Simulation summary

We ran r2SCAN+rVV10 on a short-circuited SrRuO3/BaTiO3/SrRuO3 (001) capacitor with a tetragonal P4mm film and RuO2-terminated electrodes (17 cation planes thick, ending in BaO, cubic perovskite SrRuO3 strained to fit the film, abrupt single-domain model, with Pb in place of all the outermost cations at its top interface, polarized away from the top interface, at the interface that the polarization points toward) (remark: not checked against measurements) and found that its areal density of Ba(film)–Ru(electrode) contacts is 25.4 per nm², its d_min(Ba_film–Ru_electrode) is 3.41 Å, its mean contact distance between the film's barium and the electrode's ruthenium atoms is 3.41 Å, its areal density of Ba(film)–Sr(electrode) contacts is 6.4 per nm², its d_min(Ba_film–Sr_electrode) is 3.92 Å and its mean contact distance between the film's barium and the electrode's strontium atoms is 3.92 Å.